DFT results

- InTaOBr4 (C2): DFT (PBEsol) (remark: doubtful: it includes the strain energy of another functional's geometry) ΔH$_{f}$ -1.44 eV per atom
- Hf$_{2}$Ti$_{4}$In$_{2}$C (I4/mmm): hybrid DFT (HSE06) (remark: doubtful: it includes the strain energy of another functional's geometry) ΔH$_{f}$ -0.37 eV per atom
- Al3B2N4P (Imm2): LAK (remark: doubtful: it includes the strain energy of another functional's geometry) ΔH$_{f}$ -0.87 eV per atom
- CsZnInCl6 (P312): hybrid DFT (HSE06) ΔH$_{f}$ -1.48 eV per atom
- ScBi$_{2}$SeS$_{3}$Cl (Cm): DFT (PBEsol) ΔH$_{f}$ -0.98 eV per atom
- ordered SnSSe$_{0.5}$Te$_{0.5}$ (Pm), 2D slab, 1 layer: r²SCAN+D3(BJ) ΔH$_{f}$ -0.30 eV per atom
- ordered Zr$_{0.5}$Ti$_{0.5}$O$_{2}$ (P2/c): DFT (PBEsol) ΔH$_{f}$ -3.35 eV per atom [measured: ZrTiO4 (Pbcn): formation enthalpy = -2024.1 kJ/mol, or -3.4964 eV/atom (298 K)]
- Ni$_{2}$BiSbAs$_{2}$ (P2$_{1}$): DFT (PBEsol) ΔH$_{f}$ -0.19 eV per atom
- ScNi2Ge3 (I4/mmm): DFT (LDA) (remark: doubtful: it includes the strain energy of another functional's geometry) ΔH$_{f}$ -0.51 eV per atom
- orthorhombic calcium metaplumbate: MS-B86bl (remark: doubtful: it includes the strain energy of another functional's geometry) ΔH$_{f}$ -1.60 eV per atom
- CsNaPH (P3m1): TM (remark: doubtful: it includes the strain energy of another functional's geometry) ΔH$_{f}$ -0.37 eV per atom
- Ag$_{4}$Cu (C2/c): r²SCAN+rVV10 (remark: doubtful: it includes the strain energy of another functional's geometry) ΔH$_{f}$ 0.07 eV per atom
- Ca$_{4}$O$_{3}$F$_{2}$ (C2/m): DFT (LDA) (remark: doubtful: it includes the strain energy of another functional's geometry) ΔH$_{f}$ -3.48 eV per atom
- Hf$_{2}$TiNbN$_{4}$ (I$\bar{4}$m2): hybrid DFT (HSE06) (remark: doubtful: it includes the strain energy of another functional's geometry) ΔH$_{f}$ -1.58 eV per atom
- Sr6SiGeO2 (Pmn21): LAK (remark: doubtful: it includes the strain energy of another functional's geometry) ΔH$_{f}$ -1.50 eV per atom
- In$_{2}$Al$_{3}$GaP$_{4}$As$_{2}$ (C2): PET-OMAD-S (machine-learned potential) ΔH$_{f}$ -0.37 eV per atom
- Mn$_{3}$Fe$_{8}$Si$_{5}$ (Pm$\bar{3}$m): DFT (r2SCAN) ΔH$_{f}$ -0.20 eV per atom
- Ca$_{2}$LaIr (Pnma): vdW-DF-cx ΔH$_{f}$ -0.34 eV per atom
- MoPt2-type WPt$_{2}$: DFT (LDA) (remark: doubtful: it includes the strain energy of another functional's geometry) ΔH$_{f}$ -0.38 eV per atom
- BaTeSe2 (P4mm): DFT (r2SCAN) ΔH$_{f}$ -1.22 eV per atom
- VW$_{2}$Pd$_{12}$ (I4/m): BEEF-vdW ΔH$_{f}$ -0.09 eV per atom
- AlSb (aluminum antimonide) (P4$_{2}$/mnm): hybrid DFT (HSE06) (remark: doubtful: it includes the strain energy of another functional's geometry) ΔH$_{f}$ -0.21 eV per atom [measured: AlSb (F-43m): formation enthalpy = -50.2 kJ/mol]
- Ag$_{2}$TcI$_{6}$ (R$\bar{3}$): r²SCAN+rVV10 ΔH$_{f}$ -0.42 eV per atom
- BeCdHgTe$_{3}$ (Cm): hybrid DFT (HSE06) ΔH$_{f}$ -0.42 eV per atom
- In$_{2}$GaP$_{3}$ (Cm): DFT (r2SCAN) ΔH$_{f}$ -0.39 eV per atom
- VPd (P4/nmm): PET-OMat-S (machine-learned potential) ΔH$_{f}$ -0.19 eV per atom
- Pt$_{3}$AuZn$_{2}$ (P4/mmm): hybrid DFT (HSE06) (remark: doubtful: it includes the strain energy of another functional's geometry) ΔH$_{f}$ -0.49 eV per atom
- SrZn$_{2}$Al$_{2}$ (I4/mmm): DFT (r2SCAN) ΔH$_{f}$ -0.33 eV per atom
- ordered Mg$_{0.2}$Cd$_{0.6}$Hg$_{0.2}$Se$_{0.2}$Te$_{0.8}$ (Cm): MACE-MPA-0+D3(BJ) (machine-learned potential) ΔH$_{f}$ -0.42 eV per atom
- CaLa$_{2}$As$_{2}$ (P4/mbm): PET-OMat-S (machine-learned potential) ΔH$_{f}$ -1.23 eV per atom
- Hg$_{2}$Mg$_{3}$ZnSSe$_{5}$ (Cm): hybrid DFT (HSE06) ΔH$_{f}$ -0.94 eV per atom
- ordered Sn$_{0.4}$Si$_{0.2}$Ge$_{0.4}$ (C2/m): TM (remark: doubtful: it includes the strain energy of another functional's geometry) ΔH$_{f}$ 0.12 eV per atom